Vacancy-mediated migration of Mg in hexagonal titanium silicocarbide in P63/mmc (substituting for Si, as a complex with a vacant Si site) was studied in r2SCAN meta-GGA, where its magnetic moment of Mg (in the lowest state) equals 0 μB, its relaxation volume (in the lowest state) equals 7.1 Å³, its shortest Mg-Ti distance (in the lowest state) equals 2.77 Å and its shortest Mg-Si distance (in the lowest state) equals 2.93 Å.